{"formula": "Rb₂VRh₃As₄", "sg": "Cmme, #67", "case": "temperature: 1200", "xc": "PET-OMat", "linear thermal expansivity α averaged over 300–1200 K in MD with a foundation potential [ppm/°C]": 21.8, "max-to-min spread Δα of the unit-cell axial expansivities between 300 and 1200 K in MD simulations using a universal potential [ppm/°C]": 39.0}
{"formula": "TlTaWO6", "sg": "Ima2", "case": "temperature: 1200", "xc": "PET-MAD", "linear thermal expansivity α averaged over 300–1200 K in MD with a foundation potential [ppm/°C]": 3.5}
{"formula": "Hf3Ti2Pt3C", "sg": "P63/mcm", "case": "temperature: 1200", "xc": "PET-MAD", "linear thermal expansivity α averaged over 300–1200 K in MD with a foundation potential [ppm/°C]": 10.1, "max-to-min spread Δα of the unit-cell axial expansivities between 300 and 1200 K in MD simulations using a universal potential [ppm/°C]": 21.5}
{"formula": "Mn₄VO₅", "sg": "C2/m, #12", "case": "temperature: 1200", "xc": "PET-OMat", "linear thermal expansivity α averaged over 300–1200 K in MD with a foundation potential [ppm/°C]": 17.8, "max-to-min spread Δα of the unit-cell axial expansivities between 300 and 1200 K in MD simulations using a universal potential [ppm/°C]": 1.5}